Simulation summary

Task: estimate the HSE06 on r²SCAN geometries result for an O atom (bonded to 1 In and 2 Ga; 3.22 Å from the defect) at an O vacancy (charge 0; the missing O was bonded to 3 In; nearest metals In at 1.9 Å, In at 2.0 Å, In at 2.1 Å, Zn at 2.9 Å and Ga at 3.4 Å) in amorphous InGaZnO4 (cooled at 3 K/ps) (remark: such values missed their lab check; a learned potential made the glass).
Answer: C_Q (e²qQ/h) of ¹⁷O 5.53 MHz